Simulation summary

Crystal & Symmetry & Case & Functional & Remark & Weakest principal silicon-29 hyperfine coupling [MHz] & Median-magnitude eigenvalue of A(²⁹Si) [MHz] & Largest-magnitude principal component of A(²⁹Si) [MHz] \\
\hline
diamond cubic Si & Fd-3m & Ge on Si's site next to interstitial Si, charge -1, spin 1/2, about Cs symmetry, nucleus: Si with 4 Si at 2.35 to 2.36 Å, 4.33 Å from the atom with the most spin, mean of 2 alike & HSE06 & probably depends on the cell's size; sensitive to the k-mesh; the isotropic part lacks core polarization & -86.5 & -87.1 & -92.7 \\